{"formula": "SbS2", "sg": "C2/m", "xc": "B3PW91", "theoretical smallest direct gap [eV]": 2.415}
{"formula": "Li3NpS4", "sg": "C2/c", "xc": "DFT-LDA", "largest spin moment on one atom [μB]": 2.377}
{"formula": "TiSiO4", "sg": "Pmmm", "case": "-2% biaxial strain in the (001) plane", "xc": "rigid-ion Morse (force field)", "energy relative to the unstrained cell [meV/atom]": 14.30, "mean in-plane stress, positive in tension [GPa]": -12.63}
{"formula": "YScOS2", "sg": "P4/nmm", "xc": "MACE-MPA-0 (machine-learned potential)", "lowest optical phonon at the zone centre (negative if imaginary) [cm⁻¹]": 49.75}
{"formula": "Ga4Te2SeS", "sg": "Pm", "case": "+2% uniaxial strain along [010]", "xc": "HSE06+D3", "volume [Å³ per atom]": 27.6}
{"formula": "V6NiBi2", "sg": "P-62m", "xc": "DFT (PBEsol)", "elastic constant C33 [GPa]": 177.4, "elastic constant C44 [GPa]": 46.16, "Poisson's ratio (Hill average)": 0.363, "longitudinal speed of sound in a polycrystal [km/s]": 4.590, "transverse speed of sound in a polycrystal [km/s]": 2.130, "elastic Debye temperature [K]": 285.0}
{"formula": "Sr4PbSe5", "sg": "I4/mmm", "xc": "SevenNet-l3i5 (machine-learned potential)", "energy of formation [eV per atom]": -1.76}
{"formula": "InGa6Sb7", "sg": "R3", "xc": "DFT-LDA", "energy of formation [eV per atom]": -0.11}